Simulation summary

| formula | symmetry | method | volume [Å³/atom] |
|---|---|---|---|
| Ga₂AlIn₅N₈ | No. 8 | PET-OMAD-S (machine-learned potential) | 13.7 |